Relaxed structures from a DFT study of these cases:
- the reaction Hf* + PEt3(g) → Hf(PEt3)* at a top Hf atom (originally bonded to 6 F; already out on the surface, 6.3 Å from its lattice site) on fluorinated monoclinic HfO2(-111), with 18.3 F per nm²
- the reaction Hf(PEt3)* + 4 F* → Hf vacancy + HfF4(PEt3)(g) at a top Hf atom (originally bonded to 6 F; already out on the surface, 6.3 Å from its lattice site) on fluorinated monoclinic HfO2(-111), with 18.3 F per nm²
- the reaction Hf* + 4 F* → Hf vacancy + HfF4(g) at a top Hf atom (originally bonded to 6 F; already out on the surface, 6.3 Å from its lattice site) on fluorinated monoclinic HfO2(-111), with 18.3 F per nm²
- the reaction Hf* + 4 F* + PEt3(g) → Hf vacancy + HfF4(PEt3)(g) at a top Hf atom (originally bonded to 6 F; already out on the surface, 6.3 Å from its lattice site) on fluorinated monoclinic HfO2(-111), with 18.3 F per nm²
- a top Hf atom (originally bonded to 6 F; already out on the surface, 6.3 Å from its lattice site) carrying 1 PEt3 on fluorinated monoclinic HfO2(-111), with 18.3 F per nm²

They can include metastable forms and reference structures, such as a clean host or a free molecule. Learned potentials proposed many of the starting structures, and made any amorphous part.

A slab (C6F48H15Hf36O48P), relaxed in r2SCAN+rVV10 with the first 48 atoms held:
154
Lattice="11.8704 0 0 -4.9449 11.0328 0 0 0 30" pbc="T T F"
F 9.338 1.95 6.002
F 3.736 5.632 6
F -1.868 9.308 6
F 6.496 1.331 6.55
F 0.893 5.012 6.549
F 7.156 8.689 6.55
F 2.478 2.904 6.79
F 8.741 6.584 6.793
F 3.136 10.257 6.793
F -0.059 2.375 6.91
F 6.208 6.051 6.912
F 0.603 9.726 6.913
F 7.902 3.656 7.112
F 2.297 7.333 7.113
F -3.308 11.009 7.113
F 10.588 0.273 7.436
F 4.982 3.952 7.436
F -0.624 7.63 7.437
O 4.238 0.622 7.831
Hf 9.644 2.478 7.787
O -1.368 4.301 7.831
Hf 4.039 6.155 7.787
O 4.898 7.978 7.832
Hf -1.566 9.832 7.787
Hf 6.326 0.195 8.047
Hf 0.721 3.875 8.045
Hf 6.986 7.552 8.046
Hf 3.796 2.488 8.232
Hf -1.809 6.166 8.234
Hf 4.457 9.844 8.233
F 8.348 0.873 8.5
F 2.743 4.551 8.499
F -2.862 8.229 8.502
Hf 0.484 0.349 8.714
Hf 6.749 4.027 8.713
Hf 1.143 7.705 8.713
F 1.806 2.053 8.871
O 5.873 2.157 8.941
F 8.072 5.729 8.873
O 0.267 5.835 8.941
F 2.467 9.407 8.875
O 6.533 9.512 8.942
O -0.677 2.062 9.205
O 5.588 5.74 9.205
O -0.017 9.419 9.206
O 8.494 3.226 9.455
O 2.889 6.904 9.455
O -2.716 10.583 9.456
O 3.79 2.91 10.183
O -1.787 6.576 10.18
O 4.49 10.309 10.151
O 6.585 0.196 10.468
O 1.014 3.874 10.529
O 7.271 7.557 10.486
O 0.211 0.258 10.8
O 6.475 3.949 10.812
O 0.883 7.615 10.822
Hf 5.466 1.999 11.108
Hf -0.094 5.662 11.143
Hf 6.16 9.316 11.074
Hf -0.266 2.312 11.249
O 4.854 7.778 11.199
O 4.198 0.415 11.287
O -1.384 4.091 11.275
Hf 5.972 6.001 11.297
Hf 0.369 9.67 11.287
Hf 8.541 3.514 11.515
Hf 2.932 7.138 11.502
Hf -2.681 10.851 11.503
O 9.669 1.695 11.628
O 4.033 5.359 11.556
O -1.576 9.055 11.556
Hf 8.355 0.132 11.673
Hf -2.822 7.451 11.739
Hf 2.777 3.774 11.814
O 1.747 1.83 12.047
O 8.004 5.54 12.004
O 2.442 9.229 11.98
O 7.231 1.914 12.258
O -3.958 9.27 12.3
O 1.654 5.6 12.369
O 5.051 10.139 12.602
O 4.457 2.814 12.69
O -1.127 6.554 12.672
F -0.193 2.705 13.304
O 5.976 6.399 13.349
O 0.465 9.961 13.346
O 8.712 3.681 13.604
O 3.29 7.412 13.598
O -2.324 10.956 13.708
O -3.241 7.318 13.84
O 8.052 0.059 13.862
O 2.387 3.635 13.942
O 0.152 0.118 14.051
Hf 7.637 5.387 14.11
Hf 2.207 9.16 14.057
Hf 1.418 1.711 14.218
F 0.855 7.49 14.331
Hf 7.687 2.126 14.418
Hf -3.545 9.34 14.442
O 6.412 3.752 14.451
F -0.001 5.165 14.548
F 6.216 8.771 14.467
Hf 5.2 10.767 14.501
F 5.638 1.305 14.63
Hf 2.02 5.617 14.697
Hf -1.268 6.851 14.742
F 9.755 1.659 14.837
Hf 4.476 3.322 14.775
O 4.082 5.257 14.897
O -1.562 8.869 14.924
Hf 4.877 7.086 15.046
Hf -0.636 10.658 15.017
F 3.259 1.605 15.291
F 3.964 9.216 15.263
F 9.228 5.506 15.469
F 1.233 9.825 15.709
F 6.547 6.033 15.753
F 0.608 2.248 15.85
F 2.902 7.118 15.968
F 7.927 8.188 16.165
F -3.504 10.502 16.171
F 7.656 1.948 16.314
F 1.825 4.75 16.367
F -0.459 6.872 16.477
F 5.784 10.545 16.459
F 4.773 3.113 16.649
F 5.469 7.96 16.827
F -0.795 10.796 16.897
H 2.032 1.682 17.525
H -0.907 2.073 17.538
Hf 7.02 9.311 17.723
H 9.34 0.363 18.572
C 2.002 1.522 18.601
C 10.934 1.856 18.607
H 8.784 2.023 18.717
F -3.308 8.778 18.673
H 2.79 0.796 18.818
P 0.421 0.679 18.946
C 9.563 1.329 19.029
H -0.705 2.791 19.125
H 3.206 3.236 19.062
H 1.487 3.589 19.05
F 5.85 9.022 19.182
C 2.227 2.84 19.335
H 9.494 1.206 20.11
H 2.201 2.718 20.419
C 0.363 0.443 20.761
H -3.232 9.775 20.885
H 6.379 10.908 20.97
H 2.498 0.294 21.166
H 0.24 1.433 21.213
C -3.363 10.758 21.333
H -3.48 10.628 22.41

A slab (C6F48H15Hf36O48P), relaxed in r2SCAN+rVV10 with the first 48 atoms held:
154
Lattice="11.8704 0 0 -4.9449 11.0328 0 0 0 30" pbc="T T F"
F 9.338 1.95 6.002
F 3.736 5.632 6
F -1.868 9.308 6
F 6.496 1.331 6.55
F 0.893 5.012 6.549
F 7.156 8.689 6.55
F 2.478 2.904 6.79
F 8.741 6.584 6.793
F 3.136 10.257 6.793
F -0.059 2.375 6.91
F 6.208 6.051 6.912
F 0.603 9.726 6.913
F 7.902 3.656 7.112
F 2.297 7.333 7.113
F -3.308 11.009 7.113
F 10.588 0.273 7.436
F 4.982 3.952 7.436
F -0.624 7.63 7.437
O 4.238 0.622 7.831
Hf 9.644 2.478 7.787
O -1.368 4.301 7.831
Hf 4.039 6.155 7.787
O 4.898 7.978 7.832
Hf -1.566 9.832 7.787
Hf 6.326 0.195 8.047
Hf 0.721 3.875 8.045
Hf 6.986 7.552 8.046
Hf 3.796 2.488 8.232
Hf -1.809 6.166 8.234
Hf 4.457 9.844 8.233
F 8.348 0.873 8.5
F 2.743 4.551 8.499
F -2.862 8.229 8.502
Hf 0.484 0.349 8.714
Hf 6.749 4.027 8.713
Hf 1.143 7.705 8.713
F 1.806 2.053 8.871
O 5.873 2.157 8.941
F 8.072 5.729 8.873
O 0.267 5.835 8.941
F 2.467 9.407 8.875
O 6.533 9.512 8.942
O -0.677 2.062 9.205
O 5.588 5.74 9.205
O -0.017 9.419 9.206
O 8.494 3.226 9.455
O 2.889 6.904 9.455
O -2.716 10.583 9.456
O 3.787 2.895 10.177
O -1.814 6.575 10.175
O 4.48 10.277 10.176
O 6.6 0.197 10.467
O 0.965 3.811 10.467
O 7.285 7.559 10.51
O 0.226 0.261 10.81
O 6.487 3.932 10.806
O 0.854 7.637 10.807
Hf 5.5 1.967 11.048
Hf -0.1 5.642 11.085
Hf 6.16 9.318 11.101
Hf -0.297 2.291 11.249
O 4.89 7.764 11.239
O 4.2 0.432 11.275
O -1.388 4.07 11.337
Hf 5.964 5.982 11.298
Hf 0.367 9.671 11.315
Hf 8.53 3.494 11.529
O 4.036 5.348 11.508
Hf 2.912 7.13 11.506
Hf -2.669 10.838 11.513
O 9.628 1.688 11.577
O -1.582 9.044 11.57
Hf 8.361 0.099 11.727
Hf 2.721 3.832 11.758
Hf -2.857 7.46 11.752
O 7.996 5.535 12.047
O 2.415 9.221 11.983
O 1.739 1.838 12.103
O 1.655 5.589 12.117
O 7.21 1.887 12.303
O -3.967 9.287 12.363
O 4.52 2.92 12.617
O -1.182 6.5 12.633
O 5.134 10.217 12.646
F -0.274 2.444 13.356
O 5.87 6.098 13.392
O 0.45 10.031 13.371
O 3.426 7.48 13.527
O 8.684 3.626 13.636
O -2.266 10.988 13.647
O 2.426 3.651 13.885
O -3.236 7.302 13.885
O 3.108 11.017 13.908
F 0.793 7.494 13.998
Hf 2.158 9.059 14.07
Hf 1.46 1.659 14.197
Hf 7.666 5.367 14.157
F 0.091 4.978 14.273
O 0.213 0.054 14.432
F 6.108 8.611 14.431
Hf 7.713 2.042 14.466
Hf 4.528 3.259 14.52
F 5.605 1.322 14.575
Hf -1.118 6.77 14.596
Hf -3.503 9.318 14.564
Hf 5.185 10.594 14.636
O 6.454 3.705 14.707
F 9.742 1.523 14.959
Hf 4.721 6.888 14.99
O -1.478 8.718 14.999
Hf -0.662 10.596 15.128
F 3.339 1.788 15.34
O 3.972 5.028 15.284
F 9.393 5.481 15.431
F 3.817 9.13 15.367
Hf 1.778 5.024 15.496
F 0.931 2.893 15.713
F 6.636 6.165 15.729
F 1.108 9.534 15.739
F 2.585 6.924 15.797
F -2.638 10.666 15.983
F 0.148 6.295 16.195
F 7.71 8.67 16.296
F 7.576 1.781 16.352
F 5.717 10.224 16.546
F 4.71 0.236 16.859
F 5.038 7.621 16.865
F 2.051 4.525 17.275
H 2.603 10.688 17.575
H 9.741 1.389 17.71
H 2.78 8.227 18.109
Hf 6.361 8.723 18.193
F 7.618 7.29 18.396
H 1.146 8.824 18.415
C 2.67 10.343 18.61
C 2.187 8.9 18.73
C 9.734 1.294 18.799
F -4.365 10.102 18.837
H 7.782 2.218 19.044
H 10.768 1.447 19.12
H 9.131 3.341 19.152
P 4.409 10.565 19.153
H 2.029 11.014 19.19
C 8.801 2.333 19.411
F 5.455 7.912 19.674
H 2.252 8.536 19.757
H 8.782 2.267 20.5
C 4.293 10.459 20.977
H 3.999 9.43 21.195
H 8.431 0.079 21.321
H 6.408 10.124 21.347
H 10.869 0.78 21.484
C 5.608 10.786 21.678
H 5.501 10.671 22.758

A slab (C6F48H15Hf36O48P), relaxed in r2SCAN+rVV10 with the first 48 atoms held:
154
Lattice="11.8704 0 0 -4.9449 11.0328 0 0 0 30" pbc="T T F"
F 9.338 1.95 6.002
F 3.736 5.632 6
F -1.868 9.308 6
F 6.496 1.331 6.55
F 0.893 5.012 6.549
F 7.156 8.689 6.55
F 2.478 2.904 6.79
F 8.741 6.584 6.793
F 3.136 10.257 6.793
F -0.059 2.375 6.91
F 6.208 6.051 6.912
F 0.603 9.726 6.913
F 7.902 3.656 7.112
F 2.297 7.333 7.113
F -3.308 11.009 7.113
F 10.588 0.273 7.436
F 4.982 3.952 7.436
F -0.624 7.63 7.437
O 4.238 0.622 7.831
Hf 9.644 2.478 7.787
O -1.368 4.301 7.831
Hf 4.039 6.155 7.787
O 4.898 7.978 7.832
Hf -1.566 9.832 7.787
Hf 6.326 0.195 8.047
Hf 0.721 3.875 8.045
Hf 6.986 7.552 8.046
Hf 3.796 2.488 8.232
Hf -1.809 6.166 8.234
Hf 4.457 9.844 8.233
F 8.348 0.873 8.5
F 2.743 4.551 8.499
F -2.862 8.229 8.502
Hf 0.484 0.349 8.714
Hf 6.749 4.027 8.713
Hf 1.143 7.705 8.713
F 1.806 2.053 8.871
O 5.873 2.157 8.941
F 8.072 5.729 8.873
O 0.267 5.835 8.941
F 2.467 9.407 8.875
O 6.533 9.512 8.942
O -0.677 2.062 9.205
O 5.588 5.74 9.205
O -0.017 9.419 9.206
O 8.494 3.226 9.455
O 2.889 6.904 9.455
O -2.716 10.583 9.456
O 3.789 2.904 10.18
O -1.807 6.57 10.176
O 4.481 10.283 10.169
O 6.595 0.2 10.463
O 0.973 3.834 10.469
O 7.277 7.554 10.497
O 0.215 0.256 10.809
O 6.483 3.935 10.809
O 0.863 7.626 10.81
Hf 5.492 1.973 11.053
Hf -0.096 5.647 11.093
Hf 6.159 9.317 11.096
O 4.878 7.765 11.231
O 4.207 0.432 11.28
Hf -0.282 2.29 11.258
O -1.38 4.075 11.345
Hf 5.965 5.984 11.293
Hf 0.364 9.668 11.309
Hf 8.537 3.496 11.525
O 4.03 5.344 11.524
Hf 2.919 7.127 11.506
Hf -2.674 10.853 11.517
O 9.635 1.689 11.587
O -1.579 9.045 11.552
Hf 8.359 0.108 11.712
Hf -2.852 7.463 11.738
Hf 2.705 3.811 11.766
O 8.012 5.533 12.031
O 2.422 9.221 11.979
O 1.747 1.846 12.062
O 1.648 5.583 12.197
O 7.203 1.896 12.29
O -3.956 9.272 12.332
O 4.483 2.915 12.643
O -1.156 6.537 12.638
O 5.104 10.197 12.637
F -0.254 2.447 13.347
O 5.921 6.184 13.368
O 0.447 9.975 13.373
O 3.396 7.457 13.548
O 8.668 3.631 13.633
O -2.242 10.974 13.632
O 8.038 0.004 13.894
O 2.348 3.645 13.932
O -3.228 7.3 13.874
Hf 7.659 5.367 14.143
F 0.875 7.398 14.063
Hf 2.181 9.094 14.064
Hf 1.455 1.633 14.266
F 0.006 4.953 14.301
O -4.726 11.03 14.287
F 6.157 8.631 14.403
Hf 7.679 2.055 14.455
Hf 4.479 3.297 14.539
Hf -3.499 9.32 14.531
F 5.587 1.317 14.556
Hf -1.168 6.781 14.609
Hf 5.214 10.656 14.607
O 6.416 3.723 14.672
F 9.718 1.556 14.942
Hf 4.805 6.993 14.982
O -1.472 8.727 15.001
O 3.996 5.15 15.112
Hf 1.831 5.399 15.129
Hf -0.665 10.603 15.123
F 3.894 9.169 15.32
F 3.346 1.8 15.362
F 9.361 5.491 15.444
F 6.643 6.158 15.73
F 1.14 9.568 15.732
F 0.653 2.241 15.87
F 2.715 7.089 15.905
F -2.679 10.7 15.94
F 0.161 6.427 16.152
F 7.538 1.828 16.343
F 7.754 8.645 16.277
F 5.802 10.271 16.497
F 1.884 4.408 16.7
F 4.675 0.201 16.872
F 5.135 7.704 16.861
H 9.856 1.526 17.531
H 2.845 10.855 17.596
H 2.973 8.421 18.213
Hf 6.468 8.806 18.18
F 7.627 7.3 18.422
C 9.907 1.515 18.623
H -0.494 3.097 18.644
H 1.365 9.069 18.551
C 2.928 10.554 18.644
H 0.206 1.484 18.792
C 2.418 9.129 18.831
F -4.124 10.086 18.773
H 9.061 2.114 18.977
C -0.636 2.11 19.086
P 4.683 10.805 19.132
H 7.258 0.235 19.202
F 5.463 8.07 19.64
H 2.511 8.795 19.865
H -0.611 2.228 20.17
C 4.605 10.85 20.966
H 11.649 0.306 21.33
H 9.098 0.772 21.256
H 3.905 10.063 21.26
H 6.321 9.627 21.461
C 5.947 10.63 21.662
H 5.833 10.737 22.742
